HSE06 run on V2TiS6 (C2/m) finished: calculated minimum direct band gap = 0.26 eV
HSE06 run on RbCeF5 (C2/c) finished: calculated minimum direct band gap = 4.74 eV, calculated band gap with SOC = 4.61 eV, calculated min. direct gap (incl. SOC) = 4.62 eV